Calculated properties

Crystal  Symmetry  Functional  Calculated energy band gap [eV]
rhombohedral intermetallic V3Cr3Pd2  #155  rev-vdW-DF2  0.00